Simulation summary

| Compound | Symmetry | Method | Result |
|---|---|---|---|
| Pb2SbAsO4I2 | Amm2 | DFT (PBEsol) | mean atomic volume 20.8 Å3/atom |
| ScHfPtZn | P4mm | DFT (PBEsol) | theoretical density 11.45 g/cc; average nearest-neighbor distance 2.824 Å; unit-cell edge length a 3.296 Å; c lattice constant 6.461 Å; mean bond length between the Pt site and its 8 nearest neighbours 2.831 Å |